Computed values

* bare TiN(100), reaction [C2H6N]* + WCl5 → Cl* + [C2H6N]WCl4* at a full inhibitor layer of bis(dimethylamino)dimethylsilane (bound by SiMe2(NMe2)2 → SiC4H12N* + C2H6N*; 1.1 per nm²), 1.78 nm² cell: r²SCAN+rVV10 (remark: not checked against measurements; in the adsorbed product the ligand only bridges to the surface; its electronic state is in doubt; other bonds change too) reaction energy from the separated reactants to the adsorbed products -4.75 eV
* chlorinated m-HfO₂(1̄11) (2.3 terminal Cl/nm², 6.9 bridging Cl/nm²), reaction Cl* + MoO2Cl2 → MoO2Cl3* (bound by one of its O in the place of that Cl), 1.31 nm² cell, gas at 10 Pa: transition-state theory on rev-vdW-DF2//r²SCAN+rVV10 (remark: this method missed its lab check on sticking probabilities; includes the strain of a crowded layer; the product can fall back, so it assumes a further step that takes 1 s) log10(r_net / s⁻¹) per site at 150 °C, competing reactions neglected -10.4, log10(r_net / s⁻¹) per site at 250 °C, competing reactions neglected -11.0, log10(r_net / s⁻¹) per site at 350 °C, competing reactions neglected -11.3, log10(r_net / s⁻¹) per site at 450 °C, competing reactions neglected -11.6
* methylated amorphous SiO₂ with 2.8 × 10¹⁴ Si-CH₃/cm² and 1.4 × 10¹⁴ OH/cm² (SiOCH model), reaction Si(NCO)4 → SiC4N4O4(CH3)* (in which the surface's Si-C bond parts, with what it took from the surface in brackets), 1.45 nm² cell, gas at 10 Pa: transition-state theory on HSE06-D3(BJ)//r²SCAN+rVV10 (remark: r2SCAN+rVV10 missed its lab check on sticking probabilities; one patch of a glass that a learned potential made; the slab may have a lower form; with estimated vibrations) log10(r_net / s⁻¹) per site at 150 °C, competing reactions neglected -25.4, log10(r_net / s⁻¹) per site at 250 °C, competing reactions neglected -21.1, log10(r_net / s⁻¹) per site at 350 °C, competing reactions neglected -18.2, log10(r_net / s⁻¹) per site at 450 °C, competing reactions neglected -16.0